At the r²SCAN+rVV10 level, the (01-12) surface of BaSn2Sb2 in R-3m (ending in Sn over Sb) shows a mean in-plane tensile surface stress of 0.2 N/m.
At the DFT (r2SCAN) level, the TiRuSi(101) surface in Pnma (outermost layer Si, subsurface Ti) shows a mean in-plane tensile surface stress of 0.3 N/m.